DFT results

perovskite BaZrO3 with 1 Sc for Zr and 1 interstitial H in 8 formula units, lowest arrangement found, stress-free, space group Pm, pseudocubic axes a ≤ b ≤ c, single domain at 0 K and fixed strain
functional: r2SCAN+rVV10 with PBEsol's Born charges and ε∞
remark: this method missed its lab check
average static dielectric constant: 42.3
zero-frequency relative permittivity along a: 40.2
b-axis static dielectric constant: 45.5
zero-frequency relative permittivity for E ∥ c: 41.3